{"compound": "betaII-lithium zinc silicate", "method": "r2SCAN meta-GGA", "ε_inf": 2.86, "ε0 − ε∞": 3.35, "refractive index": 1.69, "linear birefringence": 0.067, "reflectance R (hν < Eg)": 0.066, "electronic contribution to the polarizability [Å³ per formula unit]": 7.36}
{"compound": "YBiSe3", "space_group": "P21/m", "method": "HSE06 hybrid DFT", "ε_inf": 8.46, "refractive index": 2.91, "linear birefringence": 0.553, "reflectance R (hν < Eg)": 0.238, "electronic contribution to the polarizability [Å³ per formula unit]": 25.5}
{"compound": "anticotunnite lithium sulfide", "method": "HSE06 hybrid DFT", "ε_inf": 4.13, "refractive index": 2.03, "linear birefringence": 0.020, "reflectance R (hν < Eg)": 0.116, "electronic contribution to the polarizability [Å³ per formula unit]": 5.26}
{"compound": "CaIn2O4", "space_group": "Cmcm", "method": "r2SCAN meta-GGA", "ε_inf": 4.24, "ε0 − ε∞": 13.7, "refractive index": 2.06, "linear birefringence": 0.052, "reflectance R (hν < Eg)": 0.120, "electronic contribution to the polarizability [Å³ per formula unit]": 11.0}
{"compound": "Ag(NH3)Br", "space_group": "P2_1/m", "method": "HSE06 hybrid DFT", "ε_inf": 3.45, "refractive index": 1.86, "linear birefringence": 0.069, "reflectance R (hν < Eg)": 0.090, "electronic contribution to the polarizability [Å³ per formula unit]": 8.60}
{"compound": "Bi2O2(SO3)", "space_group": "P1", "method": "HSE06 hybrid DFT", "ε_inf": 4.82, "refractive index": 2.20, "linear birefringence": 0.145, "reflectance R (hν < Eg)": 0.140, "electronic contribution to the polarizability [Å³ per formula unit]": 15.5}
{"compound": "Cr2ZrO8", "space_group": "P-3m1", "method": "r2SCAN and r2SCAN+rVV10", "remark": "has imaginary modes", "ε_inf": 4.51, "ε0 − ε∞": 12.6, "refractive index": 2.12, "linear birefringence": 0.271, "reflectance R (hν < Eg)": 0.129, "electronic contribution to the polarizability [Å³ per formula unit]": 19.4}
{"compound": "NiCr2TiO6", "space_group": "R3", "method": "r2SCAN+U and HSE06", "ε_inf": 5.31, "ε0 − ε∞": 8.83, "refractive index": 2.30, "linear birefringence": 0.026, "reflectance R (hν < Eg)": 0.156, "electronic contribution to the polarizability [Å³ per formula unit]": 13.9}
{"compound": "elpasolite Rb2NaYF6", "space_group": "Fm-3m", "method": "r2SCAN meta-GGA", "remark": "has imaginary modes", "ε_inf": 2.06, "refractive index": 1.43, "linear birefringence": 0.000, "reflectance R (hν < Eg)": 0.032, "electronic contribution to the polarizability [Å³ per formula unit]": 10.7, "max. polar LO freq. [cm^-1]": 492}
{"compound": "KCrF6", "space_group": "R-3", "method": "r2SCAN+U and HSE06", "remark": "has imaginary modes", "ε_inf": 2.41, "refractive index": 1.55, "linear birefringence": 0.017, "reflectance R (hν < Eg)": 0.047, "electronic contribution to the polarizability [Å³ per formula unit]": 8.42, "max. polar LO freq. [cm^-1]": 757}
{"compound": "AgZn2AlTe4", "space_group": "I-42m", "method": "r2SCAN and r2SCAN+rVV10", "ε_inf": 7.82, "ε0 − ε∞": 2.28, "refractive index": 2.80, "linear birefringence": 0.005, "reflectance R (hν < Eg)": 0.224, "electronic contribution to the polarizability [Å³ per formula unit]": 38.7}
{"compound": "BaMg2FeH8", "space_group": "P-3m1", "method": "HSE06 hybrid DFT", "ε_inf": 4.00, "refractive index": 2.00, "linear birefringence": 0.035, "reflectance R (hν < Eg)": 0.111, "electronic contribution to the polarizability [Å³ per formula unit]": 14.7}
{"compound": "MgHgSn2P4", "space_group": "I-4", "method": "HSE06 hybrid DFT", "ε_inf": 9.69, "refractive index": 3.11, "linear birefringence": 0.006, "reflectance R (hν < Eg)": 0.264, "electronic contribution to the polarizability [Å³ per formula unit]": 35.4}
{"compound": "K2Zn4Mn2Si4O15", "space_group": "Imm2", "method": "HSE06 hybrid DFT", "ε_inf": 2.71, "refractive index": 1.65, "linear birefringence": 0.015, "reflectance R (hν < Eg)": 0.060, "electronic contribution to the polarizability [Å³ per formula unit]": 32.1}
{"compound": "Sr3SnSe4", "space_group": "Pmm2", "method": "r2SCAN and r2SCAN+rVV10", "ε_inf": 7.51, "ε0 − ε∞": 18.9, "refractive index": 2.74, "linear birefringence": 0.463, "reflectance R (hν < Eg)": 0.217, "electronic contribution to the polarizability [Å³ per formula unit]": 39.0}
{"compound": "C7H3N2NaO6", "space_group": "P3_121", "method": "r2SCAN and r2SCAN+rVV10", "ε_inf": 2.80, "ε0 − ε∞": 1.13, "refractive index": 1.67, "linear birefringence": 0.028, "reflectance R (hν < Eg)": 0.063, "electronic contribution to the polarizability [Å³ per formula unit]": 18.3}
{"compound": "BiGaAl2Se6", "space_group": "C2/c", "method": "r2SCAN and r2SCAN+rVV10", "ε_inf": 6.30, "ε0 − ε∞": 6.51, "refractive index": 2.51, "linear birefringence": 0.482, "reflectance R (hν < Eg)": 0.185, "electronic contribution to the polarizability [Å³ per formula unit]": 43.1}
{"compound": "Na2AgAs", "space_group": "Cmcm", "method": "HSE06 hybrid DFT", "ε_inf": 8.99, "refractive index": 3.00, "linear birefringence": 0.792, "reflectance R (hν < Eg)": 0.250, "electronic contribution to the polarizability [Å³ per formula unit]": 15.8}
{"compound": "NdTeCl", "space_group": "P4/nmm", "method": "HSE06 hybrid DFT", "ε_inf": 7.78, "refractive index": 2.79, "linear birefringence": 0.276, "reflectance R (hν < Eg)": 0.223, "electronic contribution to the polarizability [Å³ per formula unit]": 13.4}
{"compound": "MnGa2Te3S", "space_group": "P1", "method": "HSE06 hybrid DFT", "ε_inf": 7.40, "refractive index": 2.72, "linear birefringence": 0.091, "reflectance R (hν < Eg)": 0.214, "electronic contribution to the polarizability [Å³ per formula unit]": 32.6}
{"compound": "Ca2ScCrO6", "space_group": "P2_1/c", "method": "HSE06 hybrid DFT", "ε_inf": 5.66, "refractive index": 2.38, "linear birefringence": 0.058, "reflectance R (hν < Eg)": 0.167, "electronic contribution to the polarizability [Å³ per formula unit]": 16.4}
{"compound": "NbO2F (niobium dioxyfluoride)", "space_group": "Cc", "method": "HSE06 hybrid DFT", "ε_inf": 3.93, "refractive index": 1.98, "linear birefringence": 0.315, "reflectance R (hν < Eg)": 0.109, "electronic contribution to the polarizability [Å³ per formula unit]": 6.99}
{"compound": "rucklidgeite (PbBi2Te4)", "method": "r2SCAN and r2SCAN+rVV10", "ε_inf": 24.6, "ε0 − ε∞": 63.3, "refractive index": 4.96, "linear birefringence": 0.650, "reflectance R (hν < Eg)": 0.441, "electronic contribution to the polarizability [Å³ per formula unit]": 51.3}
{"compound": "CrSbS3 (chromium antimony trisulfide)", "space_group": "Pnma", "method": "r2SCAN+rVV10 and PBEsol+U", "ε_inf": 12.6, "ε0 − ε∞": 19.2, "refractive index": 3.55, "linear birefringence": 0.206, "reflectance R (hν < Eg)": 0.314, "electronic contribution to the polarizability [Å³ per formula unit]": 19.3}